Computed values

Fe6Co4PtNi (P4mm), Ir_Co defect (site 1 of 4), dopant: Ir, 25%
functional: rSCAN
near-Fermi-level density of states (DOS, window half-width ≈ 0.4 eV): 0.667 states/eV per atom
DOS spin polarization near E_F: -60.10 %
total spin moment m_s of the cell: 26.09 μ_B
largest single-site spin moment (m_max): 3.229 μ_B

(010) In2Ga2As3Sb surface (Cm), 10.6 Å thick film
functional: r2SCAN
ionization energy: 4.98 eV

(11-20) CaAlSiH surface (P3m1), 4.1 Å thick film
functional: HSE06
geometric slab thickness excluding atomic radii: 4.366 Å
minimum nearest-neighbour distance: 1.675 Å

(100) BeZnS2 surface (Pna21), 9.3 Å thick film
functional: SCAN+rVV10
electron affinity χ: 2.86 eV

AgCu7 (P4/mmm)
functional: r2SCAN+D3(BJ)
near-Fermi-level density of states (DOS, window half-width ≈ 0.2 eV): 0.277 states/eV per atom

Fe3CoPtNi3 (Fmmm)
functional: optB88-vdW
remark: doubtful: it includes the strain energy of another functional's geometry
E_form: -0.07 eV per atom

Rb2PdF5 (P4/mmm), neutral F vacancy (6-fold site), 32-atom cell
functional: PBEsol
near-Fermi-level density of states (DOS, window half-width ≈ 0.4 eV): 0.099 states/eV per atom

(010) CoNiCu4 surface (Cm), 7.4 Å thick film
functional: PBEsol
net magnetic moment μ: 0.31 μ_B/atom

(10-10) Nb2CoNi3 surface (P63/mmc), 8.2 Å thick film
functional: PBEsol
net magnetic moment μ: 0.06 μ_B/atom

BaIrRhB2 (I-4m2), neutral Ir_i defect, vs. pure elements, 25 atoms/cell
functional: PET-MAD-S 1.6 (machine-learned potential)
E_f: 0.08 eV

δ′-niobium nitride
functional: LDA
near-Fermi-level density of states (DOS, window half-width ≈ 0.4 eV): 0.221 states/eV per atom

Y2Pt3PdGa4 (P-4m2), neutral Vac_Y defect, calculated in a cell of 30 atoms
functional: PBEsol
near-Fermi-level density of states (DOS, window half-width ≈ 0.4 eV): 0.531 states/eV per atom

(110) TaRh2Al surface (P4/mmm), 4.1 Å thick film
functional: BEEF-vdW
WF: 4.62 eV

Zr2FePd (P4/mmm)
functional: PBEsol
near-Fermi-level density of states (DOS, window half-width ≈ 0.2 eV): 0.872 states/eV per atom
Fermi-surface average of v_F: 4.162 10⁵ m/s
DOS spin polarization near E_F: 9.87 %
largest single-site spin moment (m_max): 1.144 μ_B

W3MoS2Se6 (Cm), Nb_W defect (next to 6 Se), 1/6 substitution
functional: rVV10
remark: doubtful
total spin moment m_s of the cell: 0.179 μ_B
largest single-site spin moment (m_max): 0.042 μ_B

PtS (P42/m), Sb substituting for Pt (site 2 of 3), 1 in 16
functional: r2SCAN
a-axis length: 6.569 Å
lattice parameter c: 6.588 Å
average bond length at the dopant site (4 nearest neighbors): 2.649 Å
per-atom volume change ΔV/V_0: 3.258 %

(10-10) Mg5Cu surface (P-62m), 13.8 Å thick film
functional: LDA
remark: doubtful
near-Fermi-level density of states (DOS, window half-width ≈ 0.2 eV): 0.404 states/eV per atom

magnesium carbonate (P321), neutral Vac_O defect (site 2 of 2), vs. pure elements, 45 atoms/cell
functional: MACE-MPA-0 (machine-learned potential)
E_f: 5.57 eV

ZrPt4Pd (Cmcm)
functional: PET-OMAD-S (machine-learned potential)
G_VRH: 86.23 GPa
E_Hill: 229.0 GPa
ν (Hill average): 0.328
polycrystalline longitudinal sound velocity: 4.399 km/s
polycrystalline transverse sound velocity: 2.226 km/s
Θ_D (elastic): 297.6 K

TiRuPtAl (P4mm), Nb_Ti defect, 1/8 substitution
functional: PBEsol
substitution energy: 1.40 eV

ScNi2Zn (P4/mmm)
functional: PBEsol
remark: doubtful
Fermi-surface average of v_F: 4.289 10⁵ m/s

LaCuS2 (Pnma), (100) surface, 14.3 Å film
functional: HSE06
specific surface energy: 0.49 J m⁻²

TiHfTaSe6 (Cm)
functional: HSE06+D3(BJ)
remark: doubtful: it includes the strain energy of another functional's geometry
E_form: -1.20 eV per atom

CaZnIn4, (110) film, about 13 Å thick (on the ordered crystal's own axes), with Sr for the outermost Ca
functional: r2SCAN
WF: 3.36 eV

Ti2MnPt2CuAl2 (P-4m2), Si_Al defect, 1/8 substitution
functional: r2SCAN
a-axis length: 4.276 Å
lattice parameter c: 6.086 Å
average bond length at the dopant site (8 nearest neighbors): 2.588 Å
per-atom volume change ΔV/V_0: -0.344 %

Zr2CN (P3m1), neutral Vac_C defect (site 3 of 3), calculated in a cell of 36 atoms
functional: PBEsol
near-Fermi-level density of states (DOS, window half-width ≈ 0.4 eV): 0.270 states/eV per atom

(11-20) Ru3Ni surface (P-6m2), 8.0 Å thick film
functional: HISS
remark: doubtful: it includes the strain energy of another functional's geometry
specific surface energy: 3.39 J m⁻²

InAlN2 (R3m), C_N defect (next to 1 Al and 3 In), 1/16 substitution
functional: WC
remark: doubtful: it includes the strain energy of another functional's geometry
substitution energy: 3.83 eV

Au5In2 (C2/c), (001) surface, 3.8 Å film
functional: HISS
remark: doubtful: it includes the strain energy of another functional's geometry
specific surface energy: 0.80 J m⁻²

(010) W5Ag surface (Cmmm), 13.9 Å thick film
functional: r2SCAN+SOC
specific surface energy: 4.42 J m⁻²

Cd2Hg3S2Te3 (R3m), (11-20) surface, 8.8 Å film
functional: HISS
electron affinity χ: 4.04 eV

(10-10) SrNiCu2 surface (R-3m), 3.6 Å thick film
functional: r2SCAN
average nearest-neighbour interatomic distance: 2.460 Å
geometric slab thickness excluding atomic radii: 3.698 Å
minimum nearest-neighbour distance: 2.247 Å